DFT results

Compound	Space group	Case	Method	Remark	Result
silicon carbodiimide nitride	Aea2	barium incorporated on the silicon sublattice (Ba_Si)	r2SCAN	the spin is unsure	unpaired electrons (charge 0) 2; unpaired electrons (charge -1) 1; unpaired electrons (charge -2) 0.0; local moment on the Ba atom (charge 0, in its PAW sphere) 0.00 μB; local moment on the Ba atom (charge -1, in its PAW sphere) 0.00 μB
GaAl7N8	Cm	lead incorporated on the gallium sublattice (Pb_Ga), ordered phase of the alloy	r2SCAN	-	unpaired electrons (charge +1) 0.0; unpaired electrons (charge 0) 1; unpaired electrons (charge -1) 0.0; local moment on the Pb atom (charge 0, in its PAW sphere) 0.15 μB